Simulation summary

| formula | space group | system | theory | remark | result |
|---|---|---|---|---|---|
| monoclinic HfO2 | P21/c | S on O's site next to interstitial H, on the O site with 3 Hf neighbours at a mean 2.08 Å, net spin 1 μB at charge 0 and 0 μB at charge -1 | r2SCAN | one charge is never the lowest (negative U); the host also self-traps holes; such energies were too low in their lab check | vertical emission energy if radiative (hole capture at charge -1) 0.73 eV; vertical photoionization energy (hole release from charge 0) 3.84 eV |
| rutile (TiO2) | - | molybdenum-for-titanium substitution, spin magnetic moments of 0 and 1 μB in charge states +2 and +1, respectively | DD-r²SCAN | depends on the cell's size; such values missed their lab check | vertical emission energy if radiative (electron capture at charge +2) 0.20 eV; vertical photoionization energy (electron release from charge +1) 2.29 eV |
| diamond cubic Si | - | complex of substitutional boron and chromium at an interstitial site, spin magnetic moments of 4 and 5 μB in charge states +1 and 0, respectively | HISS | such values missed their lab check | vertical emission energy if radiative (electron capture at charge +1) 1.16 eV; vertical photoionization energy (electron release from charge 0) 1.23 eV; vertical emission energy if radiative (hole capture at charge 0) 0.19 eV; vertical photoionization energy (hole release from charge +1) 0.26 eV |